DFT results

Hf2CSn MAX phase, substitutional Zr impurity at the Hf site, with 25% zirconium / r2SCAN / DOS near E_F (about ±0.4 eV): 0.338 states/eV per atom